First-principles data

## rutile GeO2 (space group P42/mnm), Hg on Ge's site, in its lowest form at each charge
DD-r²SCAN results
remark: not checked against measurements
defect relaxation volume in charge state -2 at EF = E_VBM: 18.7 Å³
V_rel (q = -2, EF = CBM): 2.0 Å³
strain derivative of the defect formation energy, dE_f/dε, for biaxial tension in the (001) plane, q = -2, EF at the VBM: -365 meV/%
dE_f/dε (uniaxial stress ∥ [100], tensile ε > 0, q = -2, EF = E_VBM): -96 meV/%

## alpha-gallium nitride, germanium on the gallium site complexed with cadmium on the gallium site, lowest-energy configuration for each charge state
HSE06 hybrid DFT results
remark: not checked against measurements
relaxation volume in charge state 0: 7.0 Å³
dE_f/dε for biaxial strain in the (001) plane, tension positive, q = 0: -140 meV/%
strain derivative of the defect formation energy for uniaxial stress along [100] (tensile strain positive), charge state 0, minimum over defect orientations: -56 meV/%
strain derivative of the defect formation energy for uniaxial stress along [100] (tensile strain positive), charge state 0, maximum over defect orientations: -43 meV/%

## monoclinic hafnium oxide, titanium on the hafnium site complexed with lutetium on the hafnium site, lowest-energy configuration for each charge state
HSE06 hybrid DFT results
remark: not checked against measurements
defect relaxation volume in charge state +1 at EF = E_VBM: 0.5 Å³
V_rel (q = +1, EF = CBM): 0.5 Å³

## molybdenum mononitride (space group #62), interstitial chlorine atom, another low-energy configuration, substitutional Cl on the N sublattice with the ejected N left off-lattice, Cl with 6 Mo and 8 N neighbors and 0.10 Å from the closest N site of the perfect crystal
r2SCAN meta-GGA results
remark: rough, from a coarse k-mesh
defect relaxation volume: 20.5 Å³

## cubic Y2O3 (space group Ia-3), Fe on Y's site, in its lowest form at each charge
DD-r²SCAN results
remark: not checked against measurements
defect relaxation volume in charge state -1 at EF = E_VBM: -4.7 Å³
V_rel (q = -1, EF = CBM): -9.4 Å³

## wurtzite beryllium oxide (space group #186), fluorine on the oxygen site complexed with boron on the beryllium site, lowest-energy configuration for each charge state
r2SCAN meta-GGA results
remark: not checked against measurements
relaxation volume in charge state 0: 5.3 Å³
dE_f/dε for biaxial strain in the (001) plane, tension positive, q = 0: -133 meV/%
strain derivative of the defect formation energy for uniaxial stress along [100] (tensile strain positive), charge state 0, minimum over defect orientations: -131 meV/%
strain derivative of the defect formation energy for uniaxial stress along [100] (tensile strain positive), charge state 0, maximum over defect orientations: 45 meV/%

## ZrB2 (space group P6/mmm), F migration by the interstitial mechanism, at the highest saddle for diffusion within the (001) plane, F next to 2 B
r2SCAN meta-GGA results
remark: rough, from a coarse k-mesh
defect relaxation volume: 13.7 Å³

## cuprite (cuprous oxide), interstitial calcium atom, in the lowest-lying minimum on its diffusion path
HSE06 hybrid DFT results
remark: a rival form or path lies close; not checked against measurements
defect relaxation volume in charge state +2 at EF = E_VBM: 12.8 Å³
V_rel (q = +2, EF = CBM): 20.4 Å³

## 4H-silicon carbide, titanium on the silicon site complexed with phosphorus on the silicon site, lowest-energy configuration for each charge state
DD-r²SCAN results
remark: not checked against measurements
defect relaxation volume in charge state +1 at EF = E_VBM: 2.6 Å³
V_rel (q = +1, EF = CBM): 3.0 Å³
strain derivative of the defect formation energy, dE_f/dε, for biaxial tension in the (001) plane, q = +1, EF at the VBM: -149 meV/%
strain derivative of the defect formation energy for uniaxial stress along [100] (tensile strain positive), charge state +1, EF at the VBM, minimum over defect orientations: -79 meV/%
upper limit over orientations of the formation energy vs. tensile strain slope, uniaxial stress along [100], charge +1, Fermi energy at the valence band edge: -46 meV/%

## theta-CuAl2 (space group I4/mcm), Y on Cu's site
RPBE results
remark: not checked against measurements
defect relaxation volume: 28.9 Å³
rate of change of formation energy with (001) in-plane biaxial tensile strain: -122 meV/%
strain derivative of the defect formation energy for uniaxial stress along [100] (tensile strain positive), minimum over defect orientations: -52 meV/%
dE_f/dε for uniaxial stress ∥ [100] (ε > 0 in tension, max. over orientations): -26 meV/%

## MgO (space group Fm-3m), N on O's site next to Ti on Mg's site, in its lowest form at each charge
HSE06 hybrid DFT results
remark: not checked against measurements
relaxation volume in charge state 0: 3.9 Å³

## gallium antimonide-I, tellurium on the antimony site complexed with beryllium on the gallium site, lowest-energy configuration for each charge state
HSE06 hybrid DFT results
remark: not checked against measurements
relaxation volume in charge state 0: -12.5 Å³
dE_f/dε for biaxial strain in the (001) plane, tension positive, q = 0: 49 meV/%
dE_f/dε (uniaxial stress ∥ [110], tensile ε > 0, q = 0): 24 meV/%